First-principles data

At the DFT (PBEsol) level, La₃CTe [Pnma] shows a formation energy of -0.71 eV per atom. According to r2SCAN meta-GGA, Nb₅Au₂ [I4/mmm] has a formation energy of -0.12 eV per atom. At the r2SCAN+rVV10 level, CaMgTe2 [I41/amd] shows a formation energy of -1.43 eV per atom. At the r2SCAN+rVV10 level, Sr₆Ni₂AsCl₅ [I4/mmm] shows a formation energy of -1.47 eV per atom.